Computed values

Rb₃Mg₂CdF₉ in P3̄m1 by DFT-r2SCAN → electron effective mass in the ab plane 0.60 m₀, effective electron mass in the c direction 0.69 m₀
BaAgCrTe₃ in P2₁/m by DFT-HSE06 → theoretical electronic band gap 0.61 eV
C₁₀H₁₀Cl₄I₂N₂O₂U in C2/m by r2SCAN+rVV10 → energy separation between the two highest valence bands 0.02 eV
ScAsSe in Pnma by DFT-r2SCAN → Se 4p-band center vs. VBM (occupied states) -3.30 eV
K2UZr2Se6 in C2/m by r2SCAN+rVV10 → abs(m_spin) on U (SOC) 2.26 Bohr magnetons, abs(m_spin) on Zr (SOC) 0.28 Bohr magnetons
Ca₂NiCu in P2₁/m by DFT-r2SCAN → reflectivity at 450 nm 53 %, reflectivity at 550 nm 56 %, reflectivity at 633 nm 54 %, reflectivity at 650 nm 55 %
Ba₂AgP₂ in C2/m by DFT-HSE06 → theoretical electronic band gap 0.44 eV
Pt₂Cu₃Au₂ in C2/m by DFT-r2SCAN → 400–700 nm absorption cross section per volume of a sphere in water in the small-particle limit 19 μm²/μm³, 700–1350 nm absorption cross section per volume of a sphere in water in the small-particle limit 4.1 μm²/μm³
CeAm₄N₅ in R3̄m by DFT-r2SCAN → average Bader charge of Ce 1.88 e, average Bader charge of Am 1.60 e, average Bader charge of N -1.66 e
Y₂(SeO₃)₃ in P1̄ by DFT-r2SCAN → number of 4d electrons per yttrium atom in filled states 1.1, Y 4d-band center vs. VBM (occupied states) -3.15 eV, number of 4p electrons per selenium atom in filled states 2.1, Se 4p-band center vs. VBM (occupied states) -4.67 eV, number of 2p electrons per oxygen atom in filled states 4.9, O 2p-band center vs. VBM (occupied states) -2.45 eV
CaMgMnO4F in C2/c by r2SCAN+U shifted to the HSE06 gap → 589 nm index of refraction with vibration direction approximately normal to (100) 1.92, refractive index at 4° from [001] at a wavelength of 589 nm 1.96, b-axis refractive index at 589 nm 1.99
LaYCr2O8 in I-4m2 by r2SCAN+U shifted to the HSE06 gap → RI (long-wavelength limit) 2.12, high-frequency dielectric constant 4.48, index of refraction n for 589 nm light 2.38, Δn(λ → ∞) 0.130, Δn(589 nm) 0.070, direct absorption edge (α = 1 μm⁻¹) 2.29 eV
Ba₆Sr₃In in P2₁/m by DFT-r2SCAN → theoretical electronic band gap 0.00 eV
RbNaSrBr₄ in P2₁/m by r2SCAN+rVV10 → energy above hull (E_hull) 93 meV atom⁻¹, cohesion energy 3.45 eV/atom, density ρ 3.45 g/cm^3
Nb₂NiCu in P4/mmm by DFT-r2SCAN → volume 14.4 A^3/atom
Au4SnP10 in R3m by DFT-r2SCAN → Drude plasma energy ħΩ_p 0.98 eV, r.m.s. Fermi speed 5.31 ×10⁵ m/s, ρλ 279 ×10⁻¹⁶ Ω m², plasma frequency along the direction where it is lowest 0.93 eV, largest principal value of ωp 1.00 eV, figure of merit ρλ along the optimal transport axis 257 ×10⁻¹⁶ Ω m²